Simulation summary

Formula & System & Functional & Remark & Average nearest-neighbour bond length in cation plane 1 counted inwards from the surface (mean of upper and lower faces) [angstrom] & Average nearest-neighbour bond length in cation plane 2 counted inwards from the surface (mean of upper and lower faces) [angstrom] & Average nearest-neighbour bond length in cation plane 3 counted inwards from the surface (mean of upper and lower faces) [angstrom] \\
\hline
a free-standing (010) film of 5 cation layers cut from monoclinic (P21/c) HfO2 & bare & r²SCAN+rVV10 & not checked against measurements & 2.078 & 2.125 & 2.120 \\